Within HSE06 hybrid DFT, the monoclinic Cu$_2$Ge$_3$O$_8$ (100) surface (C2/m) (thickness t = 9.6 Å) (remark: not the ground state) is found to have a computed energy gap of 2.88 eV.

hexagonal SnZr$_2$ (P6$_3$/mmc) was studied in r2SCAN+D3(BJ)-ATM, where its computed energy gap equals 0.00 eV.